Q: What does r2SCAN+rVV10 give for a (107)-oriented surface of tetragonal Ta₃Nb₂ intermetallic (I4/mmm)?
A: The specific surface energy is 2.81 J/m².